First-principles data

Task: estimate the rev-vdW-DF2 result for CH adsorbed on Ru(0001) with a precoverage of 3.9 CO nm⁻² (A = 1.02 nm²).
Answer: net Bader charge of the adsorbate -0.49 e, adsorbate-induced work function change -0.14 eV and highest harmonic wavenumber of the adsorbate 2941 cm⁻¹